First-principles data

amorphous HfO2 with 6.7 OH/nm², reaction O-H* + MoO2Cl2 → O-MoO2Cl* + HCl at a full inhibitor layer of (dimethylamino)trimethylsilane (bound by SiMe3(NMe2) + H* → SiC3H9* + C2H7N; 2.5 per nm²), 1.19 nm² cell, gas at 10 Pa
functional: transition-state theory on r²SCAN+rVV10
remark: not checked against measurements; an unconfirmed saddle; one patch of a glass that a learned potential made; with estimated vibrations
Arrhenius activation energy of the surface reaction starting from the adsorbed state at 400 °C: 0.88 eV
log10 of the pre-exponential factor for the reaction from the adsorbed state in s⁻¹ at 400 °C: 13.2
decadic logarithm of the rate coefficient in s⁻¹ for reaction out of the adsorbed state at 400 °C: 6.6
log10 of the fraction of impinging molecules that react at 400 °C: -2.6